Formula	System	Theory	Remark	A<sub>iso</sub>(⁶⁹Ga) [MHz]	Axial hyperfine coupling constant b of ⁶⁹Ga (with A∥ = a + 2b) [MHz]
wurtzite gallium(III) nitride	complex of lithium on the gallium site and boron on the gallium site, charge -1, spin 1/2, about C1 symmetry, nucleus: Ga with 4 N at 1.93 to 2.01 Å, 2.01 Å from the atom with the most spin	r2SCAN on HSE06 geometries	the isotropic part lacks core polarization; in a test radical the isotropic part was over 25% off the all-electron value	-96.4	-1.59